DFT results

crystal, system, theory, remark, result
clean (110) surface of tungsten, "inhibitor layer of chlorotrimethylsilane (bound by SiMe3Cl → SiC3H9* + Cl*), 1.48 nm² cell", RPBE//r²SCAN+rVV10, r2SCAN+rVV10 missed its lab check on layers' densities and losses; its electronic state is in doubt, "ΔE_rxn per added molecule, 0 → 0.7 nm⁻² -0.53 eV; ΔE_rxn per added molecule, 0.7 → 1.3 nm⁻² -0.55 eV; ΔE_rxn per added molecule, 1.3 → 2 nm⁻² 0.05 eV; ΔE_rxn per added molecule, 2 → 2.7 nm⁻² 2.17 eV"
bare Cu(111), "inhibitor layer of methanethiol (bound by MeSH → CH3S* + ½ H2), 1.48 nm² cell", optB88-vdW//r²SCAN+rVV10, r2SCAN+rVV10 missed its lab check on layers' densities and losses, "ΔE_rxn per added molecule, 4 → 4.7 nm⁻² -1.06 eV; ΔE_rxn per added molecule, 4.7 → 5.4 nm⁻² -1.00 eV; ΔE_rxn per added molecule, 5.4 → 6.1 nm⁻² -1.03 eV; ΔE_rxn per added molecule, 6.1 → 6.7 nm⁻² 0.41 eV"
bare Mo(110), "ordered monolayer of the alcohol C12H26O (R-OH → RO* + ½ H2, R = dodecyl)", rev-vdW-DF2, "not checked against measurements; a small difference, which magnifies errors", grafting energy per additional molecule between grafting densities of 3.58 and 4.09 nm⁻² (negative = favourable) -2.4 eV; grafting energy per additional molecule between grafting densities of 4.09 and 4.77 nm⁻² (negative = favourable) -2.1 eV
a-Al2O3 slab with 7.2 surface OH per nm², "inhibitor layer of butylamine (bound by BuNH2 + OH* → C4H10N* + H2O), 1.11 nm² cell", ωB97M-V//r²SCAN+rVV10, r2SCAN+rVV10 missed its lab check on layers' densities and losses; one patch of a glass that a learned potential made; some protons have moved; the full layer is unfavourable at 200 °C and 100 Pa; the slab has a lower form, "ΔE_rxn per added molecule, 2.7 → 3.6 nm⁻² 0.21 eV; ΔE_rxn per added molecule, 3.6 → 4.5 nm⁻² 0.46 eV"
(-111) face of bare monoclinic HfO2, "ordered monolayer of the phosphonic acid C6H6F9O3P (R-PO(OH)2 → RPO3H* + H*, R = 1H,1H,2H,2H-perfluorohexyl, H* on a surface anion)", BEEF-vdW on rev-vdW-DF2 geometries, "not checked against measurements; a small difference, which magnifies errors; at one density or more, protons moved, so the layer isn't quite the equation's product", grafting energy per additional molecule between grafting densities of 2.29 and 3.44 nm⁻² (negative = favourable) -2.3 eV
"SiOCH model surface of methylated a-SiO2 (2.8 Si-CH3/nm², 1.4 OH/nm²)", "inhibitor layer of butylphosphonic acid (bound by BuPO3H2 + OH* → PC4H10O3* + H2O), 1.45 nm² cell", ωB97M-V//r²SCAN+rVV10, r2SCAN+rVV10 missed its lab check on layers' densities and losses; another form might fill its gaps; one patch of a glass that a learned potential made; the slab may have a lower form, "ΔE_rxn per added molecule, 0 → 0.7 nm⁻² -0.69 eV; ΔE_rxn per added molecule, 0.7 → 1.4 nm⁻² 0.37 eV"
bare (111) surface of Cu2O, "ordered monolayer of the phosphonic acid C6H6F9O3P (R-PO(OH)2 → RPO3H* + H*, R = 1H,1H,2H,2H-perfluorohexyl, H* on a surface anion)", BEEF-vdW on rev-vdW-DF2 geometries, "not checked against measurements; a non-stoichiometric surface may be more stable; a small difference, which magnifies errors; at one density or more, a proton has passed between the heads, so the equation gives their average form; at one density or more, includes a rearrangement of the surface; at one density or more, protons moved, so the layer isn't quite the equation's product", grafting energy per additional molecule between grafting densities of 1.61 and 2.15 nm⁻² (negative = favourable) -2.4 eV
clean C54-TiSi2(001) surface, "inhibitor layer of pyridine (bound by pyridine → C5H4N* + H*), 1.57 nm² cell", optB88-vdW//r²SCAN+rVV10, r2SCAN+rVV10 missed its lab check on layers' densities and losses; the slab has a lower form, "ΔE_rxn per added molecule, 3.8 → 4.5 nm⁻² 0.22 eV"
bare TiN(100) slab, "inhibitor layer of pyrrole (bound by pyrrole → C4H4N* + ½ H2), 1.78 nm² cell", r²SCAN+rVV10, this method missed its lab check on layers' densities and losses, "ΔE_rxn per added molecule, 3.9 → 4.5 nm⁻² -0.19 eV"
clean (0001) surface of ruthenium, "inhibitor layer of dichlorodimethylsilane (bound by SiMe2Cl2 → SiC2H5Cl2* + ½ H2), 1.57 nm² cell", r²SCAN+rVV10, this method missed its lab check on layers' densities and losses, "ΔE_rxn per added molecule, 0 → 0.6 nm⁻² -0.85 eV"
pristine (111) facet of Au, "ordered monolayer of the thiol C6HF5S (R-SH → RS* + ½ H2, R = pentafluorophenyl)", BEEF-vdW on rev-vdW-DF2 geometries, "not checked against measurements; without the metal adatoms that real thiolates bind; without the herringbone reconstruction; a small difference, which magnifies errors", grafting energy per additional molecule between grafting densities of 2.75 and 3.43 nm⁻² (negative = favourable) -0.6 eV; grafting energy per additional molecule between grafting densities of 3.43 and 3.92 nm⁻² (negative = favourable) 1.6 eV
"hydroxylated monoclinic ZrO2(-111), with 4.5 bridging OH per nm²", "inhibitor layer of butylphosphonic acid (bound by BuPO3H2 + OH* → PC4H10O3* + H2O), 1.33 nm² cell", r²SCAN+rVV10, this method missed its lab check on layers' densities and losses, "ΔE_rxn per added molecule, 0 → 0.8 nm⁻² -1.85 eV; ΔE_rxn per added molecule, 0.8 → 1.5 nm⁻² -2.26 eV; ΔE_rxn per added molecule, 1.5 → 2.3 nm⁻² -2.48 eV; ΔE_rxn per added molecule, 2.3 → 3 nm⁻² -1.22 eV; ΔE_rxn per added molecule, 3 → 3.8 nm⁻² -1.28 eV; ΔE_rxn per added molecule, 3.8 → 4.5 nm⁻² -1.44 eV"
clean (111) surface of platinum, "inhibitor layer of pyridine (bound by pyridine → C5H4N* + ½ H2), 1.67 nm² cell", RPBE//r²SCAN+rVV10, r2SCAN+rVV10 missed its lab check on layers' densities and losses, "ΔE_rxn per added molecule, 3.6 → 4.2 nm⁻² 1.44 eV; ΔE_rxn per added molecule, 4.2 → 4.8 nm⁻² 2.12 eV"
"model native oxide of W: a-WO3, 4.1 OH nm⁻²", "inhibitor layer of pyridine (bound by pyridine + H* → C5H6N*), 1.46 nm² cell", ωB97M-V//r²SCAN+rVV10, r2SCAN+rVV10 missed its lab check on layers' densities and losses; one patch of a glass that a learned potential made; this layer may not form, "ΔE_rxn per added molecule, 0 → 0.7 nm⁻² -1.32 eV"